[HSE06 on r²SCAN geometries] GaN (P6_3mc), Sn substituting for Ga at a mixed (a+c) threading dislocation, b = 1/3⟨11-23⟩, line direction [0001], slip plane (1-100), lowest-energy core found, one defect every 10.4 Å along the line (remark: not checked against measurements): most stable charge state (at the core, Fermi level at mid-gap) = 1 e, most stable charge state (in the bulk, Fermi level at mid-gap) = 1 e, transition level above the bulk valence band (+1/-1, at the core) = 2.12 eV
[HSE06 (relaxed in HSE06)] an O vacancy in amorphous InGaZnO4 of low density (5.53 g/cm³), 168-atom sample no. 7 (remark: a learned potential made the glass; not checked against measurements): long-range migration barrier from the deepest site (charge +2) = 1.69 eV
[HSE06 ΔSCF on r²SCAN geometries] sapphire (Al2O3), gallium-for-aluminum substitution adjacent to a hydrogen interstitial defect, charge +1, atom: O with 1 H at 1.00 Å, 3 Al at 1.91 to 2.17 Å and 1 Ga at 2.28 Å, 1.0 Å from the defect (remark: such values missed their lab check): core-level O 1s binding-energy shift (relative to the perfect crystal) = 2.39 eV
[transition-state theory on optB88-vdW//r²SCAN+rVV10] clean Ru(0001) surface, reaction RuO4 → RuO3* + O* at a full inhibitor layer of ethanethiol (bound by EtSH → C2H5S* + ½ H2; 6.3 per nm²), 1.57 nm² supercell, gas pressure 10 Pa (remark: not checked against measurements; each molecule is taken to wait as the bound ion; from a constrained structure, not a true saddle; the inhibitors move aside, over an unknown barrier; the rate leaves out the wait in a deeper state, so may be far too fast; the top may be a constrained point on the way into the layer; with estimated vibrations): log10 of the reverse rate constant in s⁻¹ (250 °C) = -6.8, log10 of the reaction probability per collision (250 °C) = -1.3
[harmonic transition-state theory on r²SCAN+rVV10//rev-vdW-DF2] CH3F(ads) → CH3(ads) + F(ads) on the Ir(111) surface (remark: the same calculation in rev-vdW-DF2 missed its lab check on barriers; only an estimate, as no saddle converged): log10 of the forward rate constant in s⁻¹ (200 °C) = 3.1, log10 of the forward rate constant in s⁻¹ (300 °C) = 4.5, log10 of the forward rate constant in s⁻¹ (400 °C) = 5.5, log10 of the backward rate constant in s⁻¹ (300 °C, per site at unit coverages) = 0.4, log10 of the reaction probability per collision from the gas (300 °C) = -7.0
[PBEsol ΔSCF on r²SCAN+rVV10 geometries] NH2/NH-terminated β-Si3N4(0001) with 6.0 NH2 nm⁻² and 6.0 NH nm⁻², N atom (in C2H11AlHfN3; bonded to 2 H and Hf; accepting an H bond from N) of the adsorbed product of the step Hf-N-H* + AlMe3 → Hf-N-AlMe2* + CH4 (earlier: HfCl4 binds at N-H and loses Cl as HCl, then NH3 replaces the grafted group's Cl with NH2, releasing HCl (three times)), surface concentration Γ = 0.67 nm⁻² (remark: its lab check passed, but had no case like this; the product may have lower forms): core-level N 1s binding energy (from the vacuum level of the adsorbate-free surface, calibrated to one measured line) = 400.80 eV, core-level N 1s binding-energy shift (relative to the substrate's own line) = 0.25 eV
[B2GP-PLYP-D3(BJ)//ωB97X-D3(BJ)] gaseous Si(OMe), name: methoxosilicon (remark: not checked against measurements): vertical ionization energy = 6.66 eV, adiabatic ionization energy = 6.15 eV, vertical electron affinity = 0.23 eV, adiabatic electron affinity = 0.39 eV, anion vertical detachment energy = 0.53 eV
[r²SCAN+rVV10 on rescaled PBEsol geometries] Cu (Fm-3m), open [11-2] step on the (111) surface, vicinal model: unreconstructed (465), single-height steps, terrace width = 12.6 Å (remark: such dipoles came out smaller than the few measured ones): step dipole moment per period (positive if it lowers the work function) = 0.311 D
[DD-PBE0 on HSE06 geometries] α-quartz O2Si (P3_221), carbon-for-oxygen substitution adjacent to a carbon-for-silicon substitution, charge -1, spin 1/2, about C1 symmetry, nucleus: O with 1 C at 1.42 Å and 1 Si at 1.61 Å, 2.41 Å from the atom with the most spin (remark: this charge is never the stable one): isotropic ¹⁷O hyperfine coupling a = -25.6 MHz, axial ¹⁷O hyperfine coupling b (A∥ = a + 2b) = -2.67 MHz, quadrupole coupling eQVzz/h of ¹⁷O = -10.1 MHz, net spin on the atom (in its Voronoi cell) = 0.017 electrons
[HSE06-D3(BJ)//r²SCAN+rVV10] amorphous HfO2 surface with an F coverage of 6.7 nm⁻², ligand transfer F* + AlH(CH3)2 → H* + AlF(CH3)2, which hands H to a top Hf atom (originally bonded to 5 F and 1 O), in-plane supercell area: 1.19 nm2 (remark: not checked against measurements; one patch of a glass that a learned potential made; the surface is metastable, as it has a lower form): adsorption energy before reaction (negative if bound) = -2.11 eV, reaction energy (from the separated reactants to the separated products) = 0.22 eV, reaction energy (from the separated reactants to the adsorbed products, before desorption) = -1.47 eV, desorption energy of the gaseous product = 1.69 eV
[RPBE] 2-atom Mo cluster on bare distorted cubic TaN(100), lowest total energy among the structures sampled, no cluster-surface reaction (remark: the same calculation in r2SCAN+rVV10 missed its lab check; rests on an intact structure that is metastable against reacting with the surface; a soft, vacancy-free slab, unlike the real crystal): binding energy per atom against isolated adatoms (positive if bound) = 0.74 eV, energy to detach one atom as an isolated adatom = 1.47 eV, energy per atom relative to the bulk metal = 2.31 eV, binding energy per atom against free atoms (positive if bound) = 3.34 eV
[r²SCAN] antipolar orthorhombic (Pbca) Hf0.5Zr0.5O2 with Gd on 6.25% of the cation sites and compensating vacancies on 1.56% of the O sites, clamped to the polar phase's (111) plane at -3% biaxial strain, in its own lowest orientation, one quasi-random Hf15Zr15Gd2O63 cell (remark: not checked against measurements): energy relative to the polar Pca21 film = -7.0 meV per formula unit
[r²SCAN] a regular As-As bond near the interface of Al2O3 on As-terminated In0.5Ga0.5As(001), 1.2 Å into the In0.5Ga0.5As from interface 1, the upper As-terminated (001) face of In0.5Ga0.5As against Al2O3, total charge 0, reaction: among the atoms of As-As + H2, a step that breaks As-As and H-H and forms As-H and As-H (remark: one path at one site in one model; not checked against measurements): energy of the initial state relative to the neutral site alone and H2 in the gas = 0.20 eV, energy of the final state relative to the neutral site alone and H2 in the gas = 0.53 eV
[rev-vdW-DF2//r²SCAN+rVV10] clean TiN(100) surface, reaction HfCl4 → HfCl4* (between the inhibitors) at a full inhibitor layer of ethanol (bound by EtOH → C2H5O* + ½ H2; 6.7 per nm²), less one molecule per cell,, 1.78 nm² periodic slab model (remark: not checked against measurements): reaction energy (from the separated reactants to the adsorbed products) = -1.35 eV
[PBEsol on HSE06 geometries] wurtzite AlN (P6_3mc), nitrogen on the aluminum site, charge +1, spin 1/2, about Cs symmetry, nucleus: Al with 4 N at 1.86 to 2.09 Å, 3.09 Å from the atom with the most spin, mean of 2 alike (remark: the isotropic part lacks core polarization): isotropic ²⁷Al hyperfine coupling a = 4.35 MHz, axial ²⁷Al hyperfine coupling b (A∥ = a + 2b) = 0.97 MHz
[r²SCAN-D4//PBE0-D3(BJ)] gas-phase reaction MoF2(OH)3 → MoF2(OH)2 + OH (remark: not checked against measurements): bond dissociation enthalpy at 298 K = 358.8 kJ/mol
[PBEsol on rescaled r²SCAN geometries] MoSi2 (I4/mmm), free-standing (001) nanofilm (thickness 1.17 nm), 9 atomic planes, both surfaces ending in Si 1.29 Å above the adjacent Mo plane as cut, ordered F overlayer adsorbed on the upper surface at a coverage of 9.7 atoms nm⁻² (remark: not checked against measurements): adsorption energy per F atom (against ½ F2, negative if bound, without zero-point energy) = -4.34 eV
[r²SCAN+rVV10] Gd/Ta co-substituted Pca2₁ Hf0.5Zr0.5O2 (Gd on 3.12% of cation sites, Ta on 3.12% of cation sites), unstressed, one Hf15Zr15GdTaO64 SQS, uniform polarization inversion, polar → tetragonal → reversed polar (remark: not checked against measurements): switching barrier = 57.1 meV per formula unit, energy of the reversed state relative to the start, with the dopants left in place = -1.7 meV per formula unit, spontaneous polarization (half the charge switched along c) = 53.6 μC/cm²
[r²SCAN+rVV10//rev-vdW-DF2] AlBr adsorbed on Mo(111) (remark: the same calculation in rev-vdW-DF2 missed its lab check; some starts fell apart, so it may be short-lived): adsorption energy (negative if bound) = -4.26 eV, formation energy (against Al(s), HBr(g) and H2(g)) = -3.51 eV
[r²SCAN] amorphous Ga2O3, Ga atom (bonded to 4 O; to 5 O without the defect; 3.19 Å from the defect) at interstitial H (charge -1; as H on metal; nearest metals Ga at 1.7 Å, Ga at 1.8 Å, Ga at 2.6 Å, Ga at 3.2 Å and Ga at 3.4 Å) (remark: not checked against measurements; a learned potential made the glass; usually not the lowest form at this charge; without the cell's charged background, about 0.2 eV higher per unit of positive charge; with the core hole its sign may differ): initial-state Ga 1s binding-energy shift (relative to its element's mean in the defect-free film) = 0.04 eV, initial-state Ga 1s binding-energy shift (relative to the same atom without the defect) = -0.06 eV
[r²SCAN+rVV10] zinc blende GaN co-doped with 16.7% Mg and 16.7% Ti on the cation sites, fully relaxed Ga32Mg8Ti8N48 supercell, one special quasi-random structure (remark: not checked against measurements): energy relative to the wurtzite phase = 15.9 meV per formula unit
[LAK] Hf5CuPb3 (P63/mcm), r2SCAN structure: ballistic conductance per area (across the (0001) plane) = 0.609 ×10¹⁵ S/m², ballistic conductance per area (across the (10-10) plane) = 0.251 ×10¹⁵ S/m², ballistic conductance per area (across the (11-20) plane) = 0.252 ×10¹⁵ S/m², ballistic conductance per area (across the (10-11) plane) = 0.506 ×10¹⁵ S/m²
[r²SCAN+rVV10//rev-vdW-DF2] process 2 SnCl2(cr) → Sn2Cl4(g), chain structure, space group Pnma, 4 formula units per primitive cell (remark: the same calculation in rev-vdW-DF2 missed its lab check on differences between like compounds): static sublimation energy (no vibrations) = 155.1 kJ/mol, sublimation enthalpy at 298 K = 150.7 kJ/mol
[r²SCAN-D4//ωB97X-D3(BJ)] the gas-phase dissociative electron attachment e⁻ + GeH2(NH2)2 → GeH2(NH2)⁻ + NH2 (remark: not checked against measurements): thermochemical threshold energy at 0 K = 2.03 eV